{"compound": "InGaZnO4 quenched into the amorphous state at 270 K ps⁻¹", "system": "Zn atom (bonded to 4 O; 3.19 Å from the defect) (the higher in shift of 2 such) at an O vacancy holding two H (charge +2; as one H on metal and a hydroxyl; the missing O was bonded to 3 Zn; nearest metals Zn at 1.8 Å, Zn at 2.2 Å, Zn at 2.5 Å, Zn at 3.2 Å and In at 3.7 Å)", "method": "r2SCAN", "remark": "not checked against measurements; a learned potential made the glass; without the cell's charged background, about 0.2 eV higher per unit of positive charge; with the core hole its sign may differ", "initial-state Zn 1s binding-energy shift (relative to its element's mean in the defect-free film) [eV]": 0.07, "initial-state Zn 1s binding-energy shift (relative to the same atom without the defect) [eV]": 0.29}